With SCAN+rVV10, we obtain for CaCdAsCl [R-3m] a volume of 25 Å³ per atom.
With PET-OMAD-S (machine-learned potential), we obtain for ordered Sr0.5Ca0.5Te [R-3m] a volume of 34 Å³ per atom.